Simulation summary

* GaN, antimony on the nitrogen site, charge +2, spin 1, about C1 symmetry, nucleus: Ga with 3 N at 1.91 to 1.92 Å and 1 Sb at 2.44 Å, 2.44 Å from the atom with the most spin: DD-PBE0 on HSE06 geometries (remark: the ground state is unsure) ⁶⁹Ga quadrupole coupling constant 26.2 MHz, N↑ − N↓ in the atom's Voronoi cell 0.021 electrons